Within RPBE, Hf diffusion along the Cu(111)/Si-terminated 3C-SiC(111) coincidence interface (13:9 surface unit cells, twist angle 13.9°, in-plane strain in SiC of -1.4% and -1.4%) (remark: the same calculation in r2SCAN missed its lab check; an idealized interface) is found to have an energy penalty for substitutional occupancy by Hf relative to its most stable state there of 0.00 eV and a relative stability of the Hf_Cu–V_Cu pair (energy above the most stable Hf state there) of 0.69 eV.

Hf diffusion along the Σ7 (21-30)[0001] symmetric tilt grain boundary in hcp Ru was studied in RPBE (remark: the same calculation in r2SCAN missed its lab check), where its energy penalty for substitutional occupancy by Hf relative to its most stable state there equals 0.00 eV, its relative stability of the Hf_Ru–V_Ru pair (energy above the most stable Hf state there) equals 1.14 eV and its relative energy of the Hf interstitial or interstitialcy, referenced to the most stable Hf state there equals 0.91 eV.